Computed values

| crystal | symmetry | system | functional | remark | ionization energy [eV] |
|---|---|---|---|---|---|
| cesium europium bromide (001) surface | Pnma | outermost layer 2 Br, subsurface Br, from the bulk band edges | DFT-HSE06 | - | 5.27 |
| Na3NbS4 | Fdd2 | (010) surface, ending in S over S, S and Na, from the bulk band edges | DFT-HSE06 | - | 6.74 |
| CsNiI3 (cesium nickel iodide) | P6_3/mmc | (10-11) face, outermost layer I (out of CsI), subsurface Ni, CsI and 2 I, from the bulk band edges | r2SCAN+U+rVV10 | - | 5.80 |
| Cu2HgSiTe3S | Cm | (11-1) surface, ending in half a plane of Hg over Te, from the bulk band edges | r2SCAN+rVV10 | - | 4.48 |
| Zn3BeSe4 (zinc beryllium selenide) | P-43m | (110) face, outermost layer Se, subsurface 2 Zn, from the bulk band edges | DFT-r2SCAN | - | 5.96 |
| Nd2Mn3Sb4S12 (001) surface | P-1 | outermost layer Mn, subsurface S, from the bulk band edges | DFT-r2SCAN | 4f levels left out | 4.50 |
| strontium yttrium tantalate (001) surface | I4/m | outermost layer O, subsurface 2 Sr, from the bulk band edges | DFT-r2SCAN | - | 4.64 |
| Pr(HF)(BF4)2F (001) surface | P2_1/m | outermost layer 2 F (out of HF3), subsurface B, F, F, HF (out of HF3) and F, from the bulk band edges | DFT-r2SCAN | 4f levels left out | 12.24 |
| Ga2GeTe (110) surface | I-42d | outermost layer Ga, subsurface GeTe, from the bulk band edges | DFT-HSE06 | - | 4.92 |
| RbCeSe2 (rubidium cerium selenide) | R-3m | (10-11) face, outermost layer a half-occupied layer of Rb, subsurface Se, from the bulk band edges | r2SCAN+rVV10 | - | 3.08 |
| X2-erbium monosilicate (20-1) surface | C2/c | outermost layer O, subsurface O, from the bulk band edges | DFT-HSE06 | 4f levels left out | 7.53 |
| Ag2GaAlSe4 (silver gallium aluminum selenide) | I-4 | (102) face, outermost layer Se, subsurface Ag2GaAlSe2, from the bulk band edges | DFT-HSE06 | - | 6.21 |
| Bi4In2S9 (bismuth indium sulfide) | P-3c1 | (0001) face, outermost layer Bi, subsurface 3 S and In, from the bulk band edges | DFT-HSE06 | - | 4.91 |
| MnSb2F12 | P-1 | (011) surface, ending in F over F and F, from the bulk band edges | DFT-HSE06 | - | 10.24 |
| silver gallium oxide (100) surface | Pna2_1 | outermost layer O, subsurface Ga, AgO and AgGaO, from the bulk band edges | DFT-r2SCAN | - | 6.29 |
| MgAl2SiN4 (110) surface | I-42m | outermost layer MgSiN2, subsurface N, from the bulk band edges | DFT-HSE06 | - | 6.26 |
| NaLuP2S6 (-112) surface | P-1 | outermost layer S (out of 3 S), subsurface S, 2 S (out of 3 S) and S, from the bulk band edges | DFT-HSE06 | - | 6.81 |
| Ba3NbP3O (001) surface | Pnma | outermost layer Ba3P, subsurface 2 P, from the bulk band edges | DFT-HSE06 | - | 3.47 |
| Mg2SnSiP4 (101) surface | I-4 | outermost layer a half-occupied layer of P, subsurface Mg, P and Sn, from the bulk band edges | DFT-r2SCAN | - | 5.07 |
| CsNdTe2 (cesium neodymium telluride) | R-3m | (0001) face, outermost layer a half-occupied layer of Cs, subsurface Te, from the bulk band edges | DFT-HSE06 | 4f levels left out | 2.07 |
| CaIn2As2 | R-3m | (10-11) surface, ending in half a plane of Ca over As, from the bulk band edges | DFT-HSE06 | - | 3.10 |
| Mg2NiO4 (magnesium nickel oxide) | Imma | (110) face, outermost layer a half-occupied layer of Mg, subsurface MgNiO4, from the bulk band edges | DFT-HSE06 | - | 6.49 |
| Zr6O11 (zirconium oxide) | Pmm2 | (010) face, outermost layer Zr3O5, subsurface Zr3O6, from the bulk band edges | DFT-HSE06 | - | 3.23 |
| Cu2GaAlSe4 (copper gallium aluminum selenide) | I-4 | (101) face, outermost layer Cu, subsurface Se, Cu, Se and Ga, from the bulk band edges | DFT-r2SCAN | - | 5.06 |
| BaO3 (barium oxide) | Aea2 | (010) face, outermost layer O, subsurface BaO, from the bulk band edges | DFT-r2SCAN | - | 4.82 |
| Y11Nb3O24 | P1 | (12-1) surface, ending in O over O, O and 5 O, from the bulk band edges | DFT-r2SCAN | - | 6.36 |
| EuDyCuS3 (europium dysprosium copper sulfide) | Pnma | (100) face, outermost layer S, subsurface Dy and S, from the bulk band edges | DFT-HSE06 | 4f levels left out | 5.33 |
| β-gallia (20-1) surface | C2/m | outermost layer a half-occupied layer of Ga, subsurface 2 O, from the bulk band edges | DFT-r2SCAN | - | 7.62 |
| VF4 | P21/c | (31-1) surface, ending in F (out of V2F2) over 2 F, F, V2F (out of V2F2) and F, from the bulk band edges | r2SCAN+U+rVV10 | - | 8.98 |
| Cu2In2SeS3 (20-1) surface | C2 | outermost layer Cu, subsurface Se, from the bulk band edges | DFT-HSE06 | - | 5.72 |
| strontium dialuminate (100) surface | C2/c | outermost layer a half-occupied layer of SrO, subsurface AlO2, from the bulk band edges | DFT-HSE06 | - | 6.20 |
| LaFeN2 (lanthanum iron nitride) | P3_121 | (0001) face, outermost layer a half-occupied layer of La, subsurface N, from the bulk band edges | DFT-r2SCAN | - | 3.44 |